With DFT-r2SCAN, we obtain for Sn at the Σ9 (114)[1-10] symmetric tilt grain boundary in fcc Ir (substituting on the most compressed Ir site, one solute atom per 1.25 nm²) (remark: this method missed its lab check) a segregation energy from a substitutional site in bulk Ir (negative if bound) of 0.11 eV.